Computed values

pristine Si(001)(2×1), band of the wag of PH2 bonded to Si (one mode per cell) at the reacting site after the step PH3(g) → PH2* + H* (at the two atoms of one dimer (bare Si and bare C)), supercell cross-section 2.4 nm²
functional: rev-vdW-DF2
remark: the product may have lower forms
harmonic wavenumber: 625 cm-1

H2S adsorbed on bare monoclinic ZrO2(001), coverage 0.93 per nm², intact
functional: r2SCAN+rVV10
remark: the surface is metastable, as it has a lower form; at best metastable, as a reacted form is lower in r2SCAN+rVV10
shortest bond from adsorbate S to surface Zr: 2.80 Å
shortest hydrogen bond (S-H···O, from the adsorbate's H to the acceptor): 1.92 Å
largest change in S-H bond length on adsorption: 0.030 Å

CHCHC on the Al-terminated (100) surface of RuAl
functional: r2SCAN+rVV10//rev-vdW-DF2
remark: the same calculation in rev-vdW-DF2 missed its lab check
formation energy (against CH4(g) and H2(g)): 4.89 eV

C at the Σ5 symmetric tilt grain boundary on the (310) plane with [001] tilt axis in fcc Rh, solute coverage of one atom per 0.91 nm²
functional: r2SCAN
remark: only its sign was checked against measurements
Rice-Wang change in the work of separation per solute atom (negative if embrittling) (solute left where the cleavage finds it): -0.50 eV
change in the work of separation per area (solute left where the cleavage finds it): -0.09 J/m²

the gas-phase dissociative electron attachment e⁻ + tBuOH → (CH3)2COH + CH3⁻, parent molecule: tert-butanol
functional: B2GP-PLYP-D3(BJ)//ωB97X-D3(BJ)
remark: not checked against measurements
thermochemical threshold energy at 0 K: 3.55 eV

polar orthorhombic (Pca21) ZrO2 with Sr on 3.12% of the cation sites and compensating vacancies on 1.56% of the O sites, (111) film with εxx = εyy = -2% in the film plane, one quasirandom Zr31SrO63 supercell, monodomain, index 1 for the long axis, index 3 for the polarization direction relative to fluorite
functional: PBEsol
remark: not checked against measurements
elastic constant C11: 386 GPa
elastic constant C22: 358 GPa
elastic constant C33: 343 GPa
elastic constant C23: 120 GPa
elastic constant C13: 127 GPa
elastic constant C12: 161 GPa

gaseous methylamine (MeNH2), C atom (bonded to 3 H and N), isolated molecular species
functional: PBEsol ΔSCF on r2SCAN+rVV10 geometries
core-level C 1s binding energy (from the vacuum level, calibrated to one measured line): 291.61 eV
core-level C 1s binding-energy shift (relative to C bonded to 4 H in gaseous CH4): 0.77 eV

4H-SiC (P63mc), interstitial Ta
functional: HSE06
remark: a lower state may be missing; spin-orbit coupling matters here, and is left out; less sure for a partly filled d or f shell; the host's gap may be too narrow; this method missed its lab check
transition level above valence band (+3/+2): 1.11 eV
transition level below conduction band (+3/+2): 2.03 eV
transition level above valence band (+2/+1): 1.66 eV
transition level below conduction band (+2/+1): 1.47 eV
transition level above valence band (+1/0): 2.36 eV
transition level below conduction band (+1/0): 0.78 eV

InGaZnO4 quenched into the amorphous state at 270 K ps⁻¹, H atom (of a hydroxyl; nearest O at 0.992 and 1.73 Å; its O has In at 2.18 Å (which has 6 O), In at 2.23 Å (6 O)) at interstitial H (charge -1; as a hydroxyl; nearest metals Zn at 2.6 Å, In at 2.6 Å, In at 2.7 Å, Ga at 3.0 Å and In at 3.4 Å)
functional: LAK on r2SCAN geometries
remark: such values missed their lab check, which had only other elements; a learned potential made the glass; metals trap two of the electrons, and in HSE06 such forms are almost never as stable as charge +1
quadrupole coupling C_Q of ²H: 0.210 MHz
field-gradient asymmetry η: 0.12

intermediate (IM) on the aqueous-phase pathway for Sc–O bond breaking by H3PO4 in the Sc(OH)2(H2O)-OSc(OH)2(H2O) cluster model of Sc2O3, 3 further explicit waters, etchant at 1 mol/L, a path on which the metal first binds the new group; at this point: with the bond whole and a new group other than water on the metal
functional: B3LYP-D4/C-PCM
Sc-O distance (bond to the leaving group): 2.132 Å

vitreous Al3O3N, one H2 molecule, bottleneck geometry for a single cell: centre to nearest atom of the empty glass 0.94 Å, ring composition 4 Al, 1 N and 3 O, shortest guest–glass separation H···O 1.60 Å
functional: r2SCAN+rVV10
remark: not checked against measurements; a learned potential made the glass; bonds of the glass change; for the intact gas, which may also react with the glass
barrier to permeation (highest point of the easiest path through the glass, relative to the free gas): 2.41 eV
barrier to diffusion (highest point of the easiest path through the glass, relative to the lowest site): 2.06 eV
zero-point correction to the barrier to permeation: 0.22 eV

bare Cu(111), C atom (in CO; bonded to O, and to 3 Cu of the surface) of reacted W(CO)6 (split into C5O5W (on Cu) and CO (on Cu)), coverage 1.14 per nm²
functional: r2SCAN ΔSCF on r2SCAN+rVV10 geometries
remark: its lab check passed, but had no case like this; other products may be lower
core-level C 1s binding energy (from the Fermi level, calibrated to one measured line): 285.61 eV

Hf(OiPr)4 adsorbed on TiN(111), with a full layer of O in the places of the next N, 0.68 intact molecules per nm²
functional: rev-vdW-DF2
remark: an idealized termination; at best metastable, as a reacted form is lower in r2SCAN+rVV10; a bond of the surface opens
shortest bond from adsorbate O to surface Ti: 1.94 Å

bare, unpassivated (110) NiAl, C atom (in C5CrO5; bonded to O and Cr; one of 4 alike) of reacted Cr(CO)6 (split into C5CrO5 (on Al and Ni) and CO (on Ni)), θ = 1.08 nm⁻²
functional: RPBE ΔSCF on r2SCAN+rVV10 geometries
remark: its lab check passed, but had no case like this; other products may be lower
core-level C 1s binding energy (from the Fermi level, calibrated to one measured line): 285.55 eV

gaseous MgCpBr, name: bromo(cyclopentadienyl)magnesium
functional: ωB97M-V//ωB97X-D3(BJ)
change in the cation's energy on relaxing from the neutral's geometry: -0.38 eV

Ga⁻ formation from gaseous Ga(SiH3) by electron attachment with loss of neutral SiH3
functional: B2GP-PLYP-D3(BJ)//ωB97X-D3(BJ)
remark: not checked against measurements; an atom's spin-orbit lowering may be too small
thermochemical threshold energy at 0 K: 2.09 eV

reaction TiHCpCl2* → TiCpCl2* + H* on Al-terminated γ-TiAl(110)
functional: rev-vdW-DF2
remark: this method missed its lab check; no saddle was found on the path
energy of the proposed path's top above the adsorbed reactant: 0.01 eV

amorphous-phase Ga2O3, Ga atom (with a share of the trapped electrons; neighbours O at 1.90, 1.93, 2.05 and 2.19 Å; nearest metal Ga at 2.36 Å; 1.92 Å from the defect) at an O vacancy holding one H (charge -1; as H on metal; the missing O was bonded to 3 Ga; nearest metals Ga at 1.7 Å, Ga at 1.9 Å, Ga at 2.2 Å, Ga at 2.7 Å and Ga at 3.2 Å)
functional: r2SCAN
remark: not checked against measurements; a learned potential made the glass; metals trap two of the electrons, and in HSE06 such forms are almost never as stable as charge +1; without the cell's charged background, about 0.2 eV higher per unit of positive charge; with the core hole its sign may differ
initial-state Ga 1s binding-energy shift (relative to its element's mean in the defect-free film): -0.20 eV
initial-state Ga 1s binding-energy shift (relative to the same atom without the defect): -0.28 eV

the gas-phase ion-pair formation e⁻ + Nb(NtBu)H3 → NbH3⁻ + NtBu⁺ (rearranged) + e⁻
functional: CCSD(T)//ωB97X-D3(BJ)
remark: not checked against measurements; some of this molecule's thresholds have a large triples correction
thermochemical threshold energy at 0 K: 11.10 eV

Ni4P2Y (P42/mnm), after r2SCAN structural relaxation
functional: r2SCAN + Boltzmann transport with a constant mean free path
remark: not checked against measurements
transverse orbital magnetoresistance Δρ/ρ (averaged over three axes, with field times mean free path at 100 T nm): 3.4 %
transverse orbital magnetoresistance Δρ/ρ (averaged over three axes, with field times mean free path at 1000 T nm): 65 %
longitudinal orbital magnetoresistance Δρ/ρ (averaged over three axes, with field times mean free path at 100 T nm): 1.5 %
longitudinal orbital magnetoresistance Δρ/ρ (averaged over three axes, with field times mean free path at 1000 T nm): 24 %

amorphous SiO2 with 4.1 OH per nm², reaction O-[C4H12NSi]* + Hf(MeCp)2Me(OMe) → O-Hf(MeCp)2(OMe)* + [C4H12NSi]Me (Hf(MeCp)2Me(OMe) = methoxo(methyl)bis(methylcyclopentadienyl)hafnium) at a full inhibitor layer of bis(dimethylamino)dimethylsilane (bound by SiMe2(NMe2)2 + H* → SiC4H12N* + C2H7N; 2.1 per nm²), less one molecule per cell,, 1.45 nm² cell
functional: HSE06-D3(BJ)//r2SCAN+rVV10
remark: not checked against measurements; a higher saddle may lie on the way; from a constrained structure, not a true saddle; one patch of a glass that a learned potential made; the reference layer relaxed to a lower form; the slab has a lower form
transition-state energy (relative to the separated reactants): 2.07 eV
activation barrier (from the adsorbed state): 3.10 eV

Si–O bond cleavage in Si(OSiH3)2F-OSiH3 (a cluster model of SiO2) by NH3 in aqueous solution, with 3 extra explicit water molecules and 1 M etchant, via an associative route
functional: ωB97M-V/SMD//B3LYP-D4
remark: this method missed its lab check
gas-phase electronic part of the Gibbs energy barrier at 25 °C: 6.5 kJ/mol
continuum solvation part of the Gibbs energy barrier at 25 °C: -14.5 kJ/mol
zero-point part of the Gibbs energy barrier at 25 °C: 12.0 kJ/mol
thermal enthalpy part of the Gibbs energy barrier at 25 °C: -13.1 kJ/mol
entropic (-TΔS) part of the Gibbs energy barrier at 25 °C: 87.6 kJ/mol

the bcc Mo(001) / Al-terminated CsCl-type RuAl(001) junction, listed from the bottom up, strained by up to 2.8%, close-packed rows parallel
functional: r2SCAN
remark: an idealized interface
interlayer spacing (between the lower Mo and the upper RuAl): 1.72 Å
shortest Mo-Al distance (between the lower Mo and the upper RuAl): 2.77 Å
shortest Mo-Ru distance (between the lower Mo and the upper RuAl): 3.08 Å

substitutional C on the O site near the a-SiO2/a-InGaZnO4 interface, model 2, within non-crystalline InGaZnO4, 4.0 Å from interface no. 1
functional: TASK
remark: one site in one model; a metastable level in HSE06; the glass itself may hold the carrier; includes a wider rearrangement of the stack; the same calculation in HSE06 missed its lab check
transition level above valence band of amorphous InGaZnO4 (+1/0): 1.68 eV